First-principles data

HgPbBr4 (C2/m) by r²SCAN+rVV10 => electric field gradient Vzz at Pb 6.20 ×10²¹ V/m², Pb quadrupolar asymmetry parameter ηQ 0.73
Ga3La2Si2 (C2/m) by DFT-r2SCAN => electric field gradient Vzz at La 3.67 ×10²¹ V/m², La quadrupolar asymmetry parameter ηQ 0.09, magnitude of the La quadrupole coupling constant 18.3 MHz, highest NQR transition frequency for La 3.91 MHz, electric field gradient Vzz at Si 2.00 ×10²¹ V/m², Si quadrupolar asymmetry parameter ηQ 0.95
Ga3Ru2NiZr3 (P-62m) by DFT-r2SCAN => electric field gradient Vzz at Ga 3.33 ×10²¹ V/m², Ga quadrupolar asymmetry parameter ηQ 0.42, magnitude of the Ga quadrupole coupling constant 13.8 MHz, highest NQR transition frequency for Ga 7.08 MHz
GaVPt2 (P4/mmm) by DFT-r2SCAN => electric field gradient Vzz at V -0.77 ×10²¹ V/m², V quadrupolar asymmetry parameter ηQ 0.00, magnitude of the V quadrupole coupling constant 0.972 MHz, highest NQR transition frequency for V 0.208 MHz, electric field gradient Vzz at Ga -3.03 ×10²¹ V/m², Ga quadrupolar asymmetry parameter ηQ 0.00
Au2Cu8Ge (C2/m) by DFT-r2SCAN => electric field gradient Vzz at Ge 5.09 ×10²¹ V/m², Ge quadrupolar asymmetry parameter ηQ 0.40, magnitude of the Ge quadrupole coupling constant 24.1 MHz, highest NQR transition frequency for Ge 3.97 MHz
Ba4HgIn (P4/mmm) by DFT-r2SCAN => electric field gradient Vzz at In -6.42 ×10²¹ V/m², In quadrupolar asymmetry parameter ηQ 0.00, magnitude of the In quadrupole coupling constant 120 MHz, highest NQR transition frequency for In 20.0 MHz
CuPd4Y2Sb3 (P-4m2) by DFT-r2SCAN => electric field gradient Vzz at Y 2.51 ×10²¹ V/m², Y quadrupolar asymmetry parameter ηQ 0.80, electric field gradient Vzz at Cu 1.34 ×10²¹ V/m², Cu quadrupolar asymmetry parameter ηQ 0.00, magnitude of the Cu quadrupole coupling constant 7.14 MHz, highest NQR transition frequency for Cu 3.57 MHz
Fe4VNb (F-43m) by DFT-r2SCAN => electric field gradient Vzz at Nb 0.00 ×10²¹ V/m², electric field gradient Vzz at V 0.00 ×10²¹ V/m², electric field gradient Vzz at Fe -5.13 ×10²¹ V/m², Fe quadrupolar asymmetry parameter ηQ 0.00
urea (CH4ON2) (P-42_1m) by r²SCAN+rVV10 => electric field gradient Vzz at C 2.90 ×10²¹ V/m², C quadrupolar asymmetry parameter ηQ 0.00, electric field gradient Vzz at O 12.7 ×10²¹ V/m², O quadrupolar asymmetry parameter ηQ 0.95, magnitude of the O quadrupole coupling constant 7.83 MHz, highest NQR transition frequency for O 2.09 MHz
ordered BaAu3Ga0.5Al0.5 (C2/m) by DFT-r2SCAN => electric field gradient Vzz at Ba -1.32 ×10²¹ V/m², Ba quadrupolar asymmetry parameter ηQ 0.69, magnitude of the Ba quadrupole coupling constant 7.52 MHz, highest NQR transition frequency for Ba 4.05 MHz, electric field gradient Vzz at Ga -5.14 ×10²¹ V/m², Ga quadrupolar asymmetry parameter ηQ 0.97
In2Au6Sb (P-3m1) by DFT-r2SCAN => electric field gradient Vzz at In 16.3 ×10²¹ V/m², In quadrupolar asymmetry parameter ηQ 0.00, magnitude of the In quadrupole coupling constant 304 MHz, highest NQR transition frequency for In 50.7 MHz
Bi5LaCa2 (I4/mmm) by r²SCAN+rVV10 => electric field gradient Vzz at Ca 0.89 ×10²¹ V/m², Ca quadrupolar asymmetry parameter ηQ 0.74, magnitude of the Ca quadrupole coupling constant 0.877 MHz, highest NQR transition frequency for Ca 0.177 MHz, electric field gradient Vzz at La -1.51 ×10²¹ V/m², La quadrupolar asymmetry parameter ηQ 0.00
Pd4Sc3Ge4 (Immm) by DFT-r2SCAN => electric field gradient Vzz at Pd -4.23 ×10²¹ V/m², Pd quadrupolar asymmetry parameter ηQ 0.00, magnitude of the Pd quadrupole coupling constant 67.4 MHz, highest NQR transition frequency for Pd 20.2 MHz
Pd8AuAs2 (C2/m) by DFT-r2SCAN => electric field gradient Vzz at As -5.05 ×10²¹ V/m², As quadrupolar asymmetry parameter ηQ 0.93, magnitude of the As quadrupole coupling constant 38.0 MHz, highest NQR transition frequency for As 21.6 MHz
Ga3PdV12 (Pmmm) by DFT-r2SCAN => electric field gradient Vzz at Pd -1.45 ×10²¹ V/m², Pd quadrupolar asymmetry parameter ηQ 0.54, magnitude of the Pd quadrupole coupling constant 23.1 MHz, highest NQR transition frequency for Pd 6.61 MHz
NiV2B2 (P4/mbm) by DFT-r2SCAN => electric field gradient Vzz at V 2.14 ×10²¹ V/m², V quadrupolar asymmetry parameter ηQ 0.75, magnitude of the V quadrupole coupling constant 2.69 MHz, highest NQR transition frequency for V 0.542 MHz, electric field gradient Vzz at Ni -1.81 ×10²¹ V/m², Ni quadrupolar asymmetry parameter ηQ 0.00